First-principles data

r²SCAN+D3(BJ) run on Pt2TeSeS2 (P3m1), 1 + 1 superlattice finished: DOS within ~0.4 eV of E_F = 0.225 states/eV per atom
r2SCAN run on Cs1 Pd1 Se2 Tl1 (Imm2) finished: formation energy per atom = -0.7 eV atom⁻¹
r2SCAN run on As1 Nb1 Si1 (P4/nmm) finished: DOS within ~0.4 eV of E_F = 0.220 states/eV per atom
r²SCAN+D3(BJ) run on ordered Ta0.5Nb0.5S2 (P-3m1), superlattice period 2 + 2 finished: DOS within ~0.4 eV of E_F = 0.650 states/eV per atom
PBEsol run on Ti4Sn2CP (P-3m1), 1 + 1 superlattice finished: DOS within ~0.4 eV of E_F = 0.575 states/eV per atom
mBJ run on K6 O1 S1 Se1 (P3m1), superlattice period 1 + 1 (remark: doubtful) finished: reciprocal of the direction-averaged inverse hole effective mass = 5.186 m_e
HSE06 run on ordered Cd0.75Mg0.25Se (R3m) finished: cell volume per atom = 28 Å3/atom
r²SCAN+D3(BJ) run on ordered ZnSe0.5S0.5 (P-4m2), superlattice period 3 + 3 finished: cell volume per atom = 21 Å3/atom
PET-MAD-S 1.6 (machine-learned potential) run on W2Ag2CuAl3 (P4mm) finished: Hill shear modulus = 56.87 GPa, polycrystalline Young's modulus (Hill) = 152.8 GPa, c11 = 228.0 GPa, c12 = 162.5 GPa, c13 = 111.7 GPa, c33 = 239.2 GPa
PBEsol run on wurtzite indium(III) arsenide finished: c44 = 21.10 GPa, Poisson's ratio ν_H in the Hill approximation = 0.300, Vickers hardness H_V from an empirical formula = 3.861 GPa, speed of sound (longitudinal, polycrystalline) = 4.006 km/s, isotropic aggregate V_S = 2.141 km/s, Θ_D (elastic) = 233.8 K; vs experiment: InAs (F-43m): Poisson's ratio 0.28 (polycrystal), Knoop hardness 390 kgf/mm², longitudinal speed of sound 4.28 km/s, transverse speed of sound 2.35 km/s; InAs (sphalerite, F-43m): Debye temperature 249 K
PBEsol run on B3 W2 (Cmcm) finished: DOS within ~0.4 eV of E_F = 0.389 states/eV per atom
PET-OMat-S (machine-learned potential) run on RbBaP (F-43m) finished: compression modulus = 24 GPa
PBEsol run on CoN (cobalt mononitride) (F-43m) finished: cell volume per atom = 9 Å3/atom
PBEsol run on S2 Se2 Sn1 Zr1 (P-4), superlattice period 2 + 2 finished: Θ_D (elastic) = 132.4 K
PET-OMAD-S (machine-learned potential) run on ordered Ba0.5Sr0.5ZnSi (P4mm) finished: formation energy per atom = -0.4 eV atom⁻¹
rev-vdW-DF2 run on S1 Se1 Ta1 (R3m), superlattice period 2 + 2 finished: cell volume per atom = 21 Å3/atom
HSE06 run on Te1 Ti3 (Cmcm) finished: cell volume per atom = 18 Å3/atom
r²SCAN+rVV10 run on Bi1 Se3 Sn1 (P21/m) finished: theoretical energy gap = 0.0 eV
PBEsol run on Cu3 Fe1 Se4 (P-43m) finished: speed of sound (longitudinal, polycrystalline) = 3.195 km/s, isotropic aggregate V_S = 1.742 km/s, Θ_D (elastic) = 213.0 K
PBEsol+DMFT run on Fe1 Nb1 Ni2 (P4/mmm) finished: maximum long-time d-shell magnetic moment in the paramagnetic phase = 0.615 Bohr magnetons, maximum instantaneous local moment of a d shell = 1.836 Bohr magnetons, mass enhancement factor = 1.635
PBEsol run on B1 C1 Cr4 (P4/mbm), superlattice period 2 + 2 finished: cell volume per atom = 9 Å3/atom
HSE06 run on ordered KTa0.5Nb0.5O3 (R3m), superlattice period 1 + 1 finished: crystallographic density D_x = 5.828 g/cm^3, average nearest-neighbor distance = 2.086 angstrom, a-axis lattice constant = 5.648 angstrom, cell parameter along the c axis = 13.86 angstrom, average distance d_avg from Nb to the 6 nearest atoms = 1.998 angstrom, average distance d_avg from Ta to the 6 nearest atoms = 2.004 angstrom
WC run on Au4AgIn (Cmmm) finished: DOS within ~0.4 eV of E_F = 0.300 states/eV per atom
PBEsol run on Ag1 Fe1 Pd2 (P4/mmm) finished: magnetic moment per atom = 0.9 μB/atom